Computed values

r2SCAN+rVV10 gives InSnSe (P-3m1) a solar-weighted absorptance of an optically thick sample of 67 %, a fraction of daylight transmitted by a 10-nm-thick film of 41 %, a bandwidth of hyperbolic dispersion of 0.00 eV and an interband ε$_2$ averaged over 800–2500 nm of 1.5.
r²SCAN gives LiZn13 (Fm-3c) a shear modulus of 52.7 GPa, an E-modulus of 130 GPa, a Poisson ratio of 0.23, a volumetric mass density of 6.54 g/cc, a bulk modulus under hydrostatic loading of 80.6 GPa and a universal anisotropy index (5G_V/G$_R$ + K$_V$/K$_R$ − 6) of 0.28.
r2SCAN+rVV10 shifted to the HSE06 gap predicts that K$_3$LiNp$_2$S$_6$ (C2/m) has a calculated optical absorption onset relative to E$_g$ of 0.01 eV, a direct optical absorption onset E$_{onset}$ at 10 μm⁻¹ of 3.58 eV, a direct-transition absorption coefficient α(589 nm) of 0.00 per μm and an ideal PCE at 0.5 μm absorber thickness (direct transitions only) of 11.2 %.
r²SCAN predicts that CaYMgAl (F-43m) has a bulk elastic modulus of 45 GPa.
r²SCAN predicts that Pd$_2$MoO$_6$ (P4$_2$/mnm) has a shear modulus of 71.2 GPa, an E-modulus of 191 GPa, a Poisson ratio of 0.34, a volumetric mass density of 6.70 g/cc, a bulk modulus under hydrostatic loading of 193 GPa and a universal anisotropy index (5G_V/G$_R$ + K$_V$/K$_R$ − 6) of 2.7.
r²SCAN gives RhPdCuGa (F-43m) an absorption cross section per unit volume of a small sphere in water from 400 to 700 nm of 18 μm²/μm³ and an absorption cross section per unit volume of a small sphere in water from 700 to 1350 nm of 5.6 μm²/μm³.
r²SCAN gives RbK2LaF6 (R3, #146) a number of electrons in occupied 4p states per Rb atom of 6.0, a DOS-weighted average of E − E$_{VBM}$ over occupied Rb 4p states of -6.64 eV, a number of electrons in occupied 3p states per K atom of 6.0, a DOS-weighted average of E − E$_{VBM}$ over occupied K 3p states of -9.36 eV, a number of electrons in occupied 5d states per La atom of 1.0 and a DOS-weighted average of E − E$_{VBM}$ over occupied La 5d states of -1.11 eV.
r²SCAN gives TiTaMnRh (P4mm) a Ti 3d contribution to N(E$_F$) in states per eV per Ti atom of 0.72, a Ta 5d contribution to N(E$_F$) in states per eV per Ta atom of 0.78, a Mn 3d contribution to N(E$_F$) in states per eV per Mn atom of 0.41 and a Rh 4d contribution to N(E$_F$) in states per eV per Rh atom of 0.81.
r2SCAN+rVV10 shifted to the HSE06 gap gives C$_5$H$_6$BrNO$_4$S (P2$_1$/c) a long-wavelength refractive index of 1.72, a high-frequency dielectric constant ε$_∞$ of 2.95, a real part of the complex refractive index at 589 nm of 1.75, a double refraction at long wavelengths of 0.236, a birefringence at 589 nm of 0.264 and an Abbe number of 35.
r²SCAN predicts that RhPt$_9$Zn$_2$ (P4/mmm) has a largest magnetic moment from the spin density integrated over an atomic sphere of 0.94 μ_B.
r2SCAN+U gives KNp(SO4)2 (P-1) an average K Bader charge of 0.90 e, an average Np Bader charge of 2.36 e, an average S Bader charge of 4.08 e and an average O Bader charge of -1.43 e.
r²SCAN gives K$_5$LiGe$_2$O$_7$ (P2$_1$/c) a mean Bader basin volume V$_{Bader}$ of K of 19.9 Å^3, a mean Bader basin volume V$_{Bader}$ of Li of 3.0 Å^3, a mean Bader basin volume V$_{Bader}$ of Ge of 8.3 Å^3 and a mean Bader basin volume V$_{Bader}$ of O of 18.0 Å^3.
r²SCAN gives TiPd$_2$Au$_2$ (C2/m) an elastic constant C$_{44}$ of 89.5 GPa, an elastic constant C$_{55}$ of 54.4 GPa, an elastic constant C$_{66}$ of 82.0 GPa, an elastic constant C$_{15}$ of 12.6 GPa, an elastic constant C$_{25}$ of 0.8 GPa and an elastic constant C$_{35}$ of -15.6 GPa.
r²SCAN gives AgCuF$_3$ (C2/m) a ratio of bulk modulus to shear modulus of 4.01, a v$_l$ of 3.58 km/s, a transverse speed of sound of 1.55 km/s, a Debye velocity of 1.75 km/s, a Debye temperature of 222 K and an amorphous limit of the lattice thermal conductivity of 0.68 W m-1 K-1.
r2SCAN+rVV10 gives Ba$_2$BiSnTe$_5$ (Cmc2$_1$) an occupied Sn 5s band center relative to the Fermi level of -7.56 eV, a number of electrons in occupied 5p states per Sn atom of 2.2, a number of electrons in occupied 5s states per Te atom of 1.8, an occupied Te 5s band center relative to the Fermi level of -11.33 eV, a number of electrons in occupied 5p states per Te atom of 4.8 and an occupied Te 5p band center relative to the Fermi level of -2.78 eV.
r²SCAN gives Ba$_2$MgAu$_4$Sn$_3$ (P-4m2) a product of resistivity and electron mean free path along the least favourable axis of 28.1 ×10⁻¹⁶ Ω m².
r²SCAN gives Mn$_6$NiPdN$_2$ (P4/mmm) a formation energy of -0.45 eV/atom.
r2SCAN+rVV10 predicts that Ba$_2$LaMnTe$_5$ (Cmc2$_1$) has a formation energy of -1.55 eV/atom.
r2SCAN+rVV10 predicts that C$_7$H$_3$ClN$_4$ (P2$_1$/c) has a nearest-neighbour bond length d(H–N) of 1.03 Å, a nearest-neighbour bond length d(C–H) of 1.08 Å, a nearest-neighbour bond length d(C–N) of 1.16 Å, a first-neighbor distance r(C–C) of 1.37 Å and a nearest-neighbour bond length d(C–Cl) of 1.72 Å.
r²SCAN predicts that SrPdZn$_2$Sn (Imm2) has a formation energy of -0.48 eV/atom.
r2SCAN+rVV10 gives La4BiPS2 (P2/m) an absorption cross section per unit volume of a small sphere in water from 400 to 700 nm of 11 μm²/μm³ and an absorption cross section per unit volume of a small sphere in water from 700 to 1350 nm of 16 μm²/μm³.
r²SCAN gives Y$_3$Pd$_2$Ga$_3$Ge (P-62m) a mean atomic volume of 20.0 Å3/atom.
r²SCAN gives MnFe3Al4 (P4/mmm) a magnetization M of 0.07 μB/atom.
r²SCAN gives Ca$_2$LaCu (P4mm) a mean Bader basin volume V$_{Bader}$ of Ca of 27.3 Å^3, a mean Bader basin volume V$_{Bader}$ of La of 41.4 Å^3 and a mean Bader basin volume V$_{Bader}$ of Cu of 33.8 Å^3.